Calculated properties

crystal & case & method & remark & adsorbate binding energy Eb (more negative = stronger binding) [eV] \\
\hline
acetylacetone (enol) adsorbed on Si(111), with one CH3 on each top Si atom & coverage 0.87 × 10¹⁴ cm⁻², molecular state & r2SCAN+rVV10 & not checked against measurements & -0.42 \\